Calculated properties

With r²SCAN on HSE06 geometries, we obtain for a P dopant on an Al site in α-aluminum(III) oxide (charge -3, spin 1/2, about C1 symmetry, nucleus: Al with 3 O at 1.79 Å, 2.31 Å from the atom with the most spin) (remark: this charge is never the stable one; the isotropic part lacks core polarization) a ²⁷Al isotropic hyperfine coupling constant of -25.7 MHz and a ²⁷Al anisotropic hyperfine constant b (A∥ = a + 2b) of -0.58 MHz.
Calculations on a Si dopant on a N site in aluminium nitride (AlN) (charge +1, spin 1, about Cs symmetry, nucleus: Al with 4 N at 1.86 to 2.27 Å and 1 Si at 2.41 Å, 2.41 Å from the atom with the most spin) with HSE06 hybrid DFT (remark: the isotropic part lacks core polarization) yield a ²⁷Al isotropic hyperfine coupling constant of -7.29 MHz and a ²⁷Al anisotropic hyperfine constant b (A∥ = a + 2b) of 7.09 MHz.
Calculations on Al on Hf's site next to N on O's site in monoclinic HfO2 [P21/c] (charge -1, spin 1/2, on the O site with 3 Hf at a mean 2.08 Å, about C1 symmetry, nucleus: Al with 5 O at 1.85 to 2.12 Å and 1 N at 1.99 Å, part of the defect, 1.99 Å from the atom with the most spin) with r²SCAN on HSE06 geometries (remark: this charge is never the stable one; the isotropic part lacks core polarization) yield a ²⁷Al isotropic hyperfine coupling constant of -35.9 MHz and a ²⁷Al anisotropic hyperfine constant b (A∥ = a + 2b) of 0.48 MHz.
Calculations on Al on Zr's site in HfZrO4 [Pc] (polar orthorhombic phase, Hf and Zr in alternate (001) planes, charge +1, spin 1, about C1 symmetry, nucleus: Al with 6 O at 1.90 to 2.03 Å, part of the defect, 1.95 Å from the atom with the most spin) with r²SCAN on HSE06 geometries (remark: a lower, rearranged state exists; the isotropic part lacks core polarization) yield a ²⁷Al isotropic hyperfine coupling constant of -19.6 MHz and a ²⁷Al anisotropic hyperfine constant b (A∥ = a + 2b) of -0.31 MHz.
With PBEsol on HSE06 geometries, we obtain for the O–Al complex (O_i–Al_Si) in elemental silicon (Si) (charge 0, spin 1/2, about Cs symmetry, nucleus: Al with 1 O at 1.69 Å and 3 Si at 2.39 to 2.55 Å, part of the defect, 2.55 Å from the atom with the most spin) (remark: this charge is never the stable one; probably depends on the cell's size; sensitive to the k-mesh; the isotropic part lacks core polarization) a ²⁷Al isotropic hyperfine coupling constant of 3.20 MHz and a ²⁷Al anisotropic hyperfine constant b (A∥ = a + 2b) of 8.77 MHz.
With r²SCAN on HSE06 geometries, we obtain for the vacancy–Al complex (V_N–Al_Si) in disilicon dinitride oxide (Si2N2O) [Cmc21] (charge -1, spin 1/2, about C1 symmetry, nucleus: Al with 1 O at 1.73 Å and 2 N at 1.85 to 1.86 Å, part of the defect, 2.69 Å from the atom with the most spin) (remark: the isotropic part lacks core polarization) a ²⁷Al isotropic hyperfine coupling constant of -39.5 MHz and a ²⁷Al anisotropic hyperfine constant b (A∥ = a + 2b) of 5.36 MHz.
Calculations on the vacancy–Al complex (V_Ga–Al_Ga) in indium gallium zinc oxide (InGaZnO4) [P2/m] (Ga and Zn ordered in rows, charge -2, spin 1/2, about Cs symmetry, nucleus: Al with 5 O at 1.81 to 1.91 Å, part of the defect, 1.83 Å from the atom with the most spin) with HSE06 hybrid DFT (remark: the isotropic part lacks core polarization) yield a ²⁷Al isotropic hyperfine coupling constant of -28.1 MHz and a ²⁷Al anisotropic hyperfine constant b (A∥ = a + 2b) of 0.91 MHz.
With PBEsol on HSE06 geometries, we obtain for the vacancy–Al complex (V_Ga–Al_Ga) in gallium mononitride (GaN) (charge -2, spin 1/2, about C1 symmetry, nucleus: Al with 4 N at 1.80 to 1.92 Å, part of the defect, 3.88 Å from the atom with the most spin) (remark: the isotropic part lacks core polarization) a ²⁷Al isotropic hyperfine coupling constant of -2.31 MHz and a ²⁷Al anisotropic hyperfine constant b (A∥ = a + 2b) of 0.22 MHz.
Calculations on Al on Si's site next to interstitial H in 4H-SiC [P63mc] (4H polytype, charge -1, spin 1/2, on the quasi-cubic site of Si, about Cs symmetry, nucleus: Al with 4 C at 1.97 to 1.99 Å, part of the defect, 2.38 Å from the atom with the most spin) with HSE06 hybrid DFT (remark: this charge is never the stable one; the isotropic part lacks core polarization) yield a ²⁷Al isotropic hyperfine coupling constant of 26.9 MHz and a ²⁷Al anisotropic hyperfine constant b (A∥ = a + 2b) of 1.90 MHz.
With PBEsol on HSE06 geometries, we obtain for the Al–Al complex (Al_Si–Al_Si) in quartz (silicon(IV) oxide) [P3221] (charge -1, spin 1/2, about C1 symmetry, nucleus: Al with 4 O at 1.70 to 1.82 Å, part of the defect, 1.82 Å from the atom with the most spin) (remark: the isotropic part lacks core polarization) a ²⁷Al isotropic hyperfine coupling constant of -24.3 MHz and a ²⁷Al anisotropic hyperfine constant b (A∥ = a + 2b) of 0.86 MHz.